Al₂Si₃₄C₃₅O (space group Fmm2) by the study of doping limits (r²SCAN, against HSE06's band edges) => p-type doping limit above the VBM 0.70 eV, n-type doping limit below the conduction band minimum 0.85 eV, doping limit (lesser of n-type and p-type) 0.70 eV
LaTc₄Ge₂ (space group Cmmm) by r2SCAN => cell volume per atom 17.9 A^3/atom
Y₃Ge₂ (space group R-3) by PBEsol => cell volume per atom 24.7 A^3/atom
Cu₃AsTe₄ (space group Pmn2₁), (210) slab, slab: large by BEEF-vdW, on RPBE's structures => ΔE_ads of H* (DFT, BEEF-vdW) 0.11 eV, BEEF-vdW adsorption energy of CO -0.56 eV, BEEF-vdW adsorption energy of H relative to that of CO 0.67 eV
Ba₃ZnO₄ (space group P4/mmm) by r2SCAN => E_form -2.47 eV atom⁻¹
monoclinic lanthanum monosilicate by r2SCAN => degree of elongation of the equilibrium particle shape 1.1, flatness of the Wulff construction 1.16, dominant facet family's share of the equilibrium crystal shape (ECS) area 28 %, surface energy weighted by Wulff facet area fractions 0.88 J/m^2, E_form (5 nm NP) -3.491 eV atom⁻¹, degree of sphericity of the equilibrium crystal habit 0.86
full-Heusler Na₂TlSb by HSE06 => calculated minimum vertical gap between the valence and conduction bands 0.82 eV
TiAgAu (space group Pnma) by r2SCAN => net magnetization 0.00 μB/atom
ZrCl2 (space group P63/mmc) by r²SCAN+D4 => bulk modulus K 34 GPa
La2Th2TiN5 (space group Immm) by PBEsol => net magnetization 0.00 μB/atom
Zr9N10 (space group P63/mmc), (0001) surface by r2SCAN => E_vac − E_F 5.64 eV
Hg₃As₄O₁₂I₂ (space group C2/c) by r²SCAN+rVV10 => ρ 6.50 g cm⁻³, formation energy with respect to competing phases 9 meV per atom, cohesive energy E_c 3.50 eV atom⁻¹
MgAu₁₄Ga (space group P4/mmm) by r2SCAN => calculated bandgap 0.00 eV
WIr₈Tl (space group I4/mmm) by r2SCAN => cell volume per atom 16.2 A^3/atom
ZnBeTe₂ (space group Pna2₁), H in an interstitial position (Hᵢ) by the study of a defect (r²SCAN, against HSE06's band edges) => defect formation energy E_f (E_F at midgap, most favorable chemical potentials) 1.68 eV
Co21Cu6Al23Si4 (space group P-43m) by r2SCAN (remark: the magnetic order is undecided) => maximum on-site magnetic moment 0.86 μB, magnetisation μ_0M 0.23 T, absolute spin polarisation at the Fermi level 9 %
KTlTiO₃ (space group P2₁/m) by HSE06 => calculated bandgap 2.63 eV
Ba3SrAl8 (space group Pmm2) by r2SCAN => ρ 3.70 g cm⁻³, cohesive energy E_c 3.34 eV atom⁻¹, D(E_F) 0.124 per eV per atom
RuIr₂Zn₉ (space group P-3m1) by r2SCAN => ρ 10.92 g cm⁻³, formation energy with respect to competing phases 123 meV per atom, cohesive energy E_c 2.94 eV atom⁻¹, D(E_F) 0.39 per eV per atom
La₂PbBi (space group Cmcm) by r²SCAN+rVV10 => calculated bandgap 0.00 eV
Mg₁₄SnTe₁₆ (space group Imm2), Ag in an interstitial position (Agᵢ) by r²SCAN+rVV10 => relaxation volume of one Ag interstitial 29.4 Å^3, Ag-induced change in net cell magnetic moment (one atom added) 0.00 μB
wurtzite-derived BeCN₂, H in an interstitial position (Hᵢ) by r2SCAN (remark: in a cell of 32 atoms) => single-atom hydrogen binding energy in the host -2.59 eV, relaxation volume of one H interstitial 6.6 Å^3
Ca₃Mg₂RuO₃ (space group P4/nmm) by r²SCAN+rVV10 => E_form -2.02 eV atom⁻¹
Ta8N13 (space group C2/m) by r2SCAN => ρ 10.06 g cm⁻³, formation energy with respect to competing phases 41 meV per atom, cohesive energy E_c 7.23 eV atom⁻¹, D(E_F) 0.24 per eV per atom